When a Cl atom (bonded to 3 Ta of the surface) of reacted HCl (split into Cl (on Ta) and H (on Ta)) on adsorbate-free Ta (110) facet (θ = 0.81 nm⁻²) is calculated with r2SCAN ΔSCF on r2SCAN+rVV10 geometries (remark: not checked against measurements; other products may be lower), the Cl 2p3/2 core-level shift (CLS) from Cl bound to H in gas-phase HCl after conversion to the vacuum scale by adding the adsorbate-free surface's work function is -2.71 eV, the Cl 2p3/2 binding-energy shift excluding final-state relaxation, relative to Cl bound to H in gaseous HCl and aligned to the vacuum level by adding the adsorbate-free work function is 1.55 eV and the final-state component ΔE<sub>final</sub> of the Cl 2p3/2 shift from Cl bonded to H in HCl gas, after addition of the work function of the surface without adsorbate is -4.26 eV.

When the reaction [C6H6N]* + Ru(dmbd)(CO)3 → [C6H6N]Ru(dmbd)(CO)2* + CO (Ru(dmbd)(CO)3 = tricarbonyl(2,3-dimethylbutadiene)ruthenium) at a full inhibitor layer of aniline (bound by aniline → C6H6N* + ½ H2; 4.5 per nm²) on bare TiN(100) (1.78 nm² cell, gas at 10 Pa) is calculated with transition-state theory on rev-vdW-DF2//r2SCAN+rVV10 (remark: not checked against measurements; from a constrained structure, not a true saddle; its electronic state is in doubt; the final products' energy is unknown; with estimated vibrations), the log₁₀ of the net reaction rate per surface site (s⁻¹) at 150 °C, side reactions ignored is -59.7, the log₁₀ of the net reaction rate per surface site (s⁻¹) at 250 °C, side reactions ignored is -49.0 and the log₁₀ of the net reaction rate per surface site (s⁻¹) at 350 °C, side reactions ignored is -41.6.

We ran PBE0-D3(BJ)//ωB97X-D3(BJ) on gaseous 2-C5F8 (name: octafluoro-2-pentyne) (remark: not checked against measurements) and found that its anion vertical detachment energy is 2.65 eV.

When the gas-phase dissociative electron attachment e⁻ + CoCp(C2H4)2 → Co(C2H4)2⁻ + Cp is calculated with ωB97M-V//ωB97X-D3(BJ) (remark: not checked against measurements; the double hybrid and the other functionals disagree), the reaction threshold energy from thermochemistry at 0 K is 2.47 eV.

When a Si dangling bond (backed by two Ge and one Si) near the interface of HfO2/SiO2 on Si0.75Ge0.25(001) strained to Si (0.6 Å into the Si0.75Ge0.25 from interface 4, the lower (001) face of Si0.75Ge0.25 against SiO2, total charge 0, reaction: Si-H + HF → Si-F + H2) is calculated with r2SCAN + harmonic transition-state theory (remark: one path at one site in one model; the products have a lower arrangement; only H's modes are counted; no tunnelling; not checked against measurements), the kinetic isotope effect on the reverse rate constant, k<sub>H</sub>/k<sub>D</sub>, at 125 °C is 1.8 and the kinetic isotope effect on the reverse rate constant, k<sub>H</sub>/k<sub>D</sub>, at 400 °C is 1.8.

We ran ωB97M-V//r2SCAN+rVV10 on the reaction N-H* + Hf(NMe2)4 → N-Hf(NMe2)3* + HNMe2 (Hf(NMe2)4 = tetrakis(dimethylamido)hafnium) on amorphous Si<sub>2</sub>N<sub>2</sub>O (1.7 NH<sub>2</sub>/nm², 3.4 OH/nm², 3.4 NH/nm²) (1.18 nm² supercell) (remark: not checked against measurements; its edge-sharing tetrahedra may be unusually reactive; one patch of a glass that a learned potential made; the slab has a lower form) and found that its reaction energy from the separated reactants to the adsorbed products is -1.99 eV, its reaction energy between isolated reactants and isolated products is -1.41 eV and its E<sub>des</sub> of the gaseous product is 0.58 eV.

We ran HSE06 on r2SCAN geometries on ordered C-for-P substitution (1 per 8 P sites) in indium phosphide InP (space group #216) (charge-neutral In<sub>8</sub>P<sub>7</sub>C cell with F-43m symmetry, under [111] uniaxial tensile stress, remaining stresses zero) (remark: on a coarse k-mesh that may miss the band edges) and found that its bandgap between the highest occupied and lowest unoccupied states at the maximum of the r2SCAN stress–strain curve (zero if the guest species contributes free carriers) is 0.00 eV.

We ran ωB97M-V/C-PCM//B3LYP-D4 with no outer waters and a literature proton hydration energy on the aqueous half-reaction [MoOF3(HF)(H2O)] + e⁻ ⇌ [MoF4(OH)(H2O)]⁻ (remark: the same calculation in ωB97M-V/SMD missed its lab check) and found that its standard electrode potential vs SHE is 0.50 V.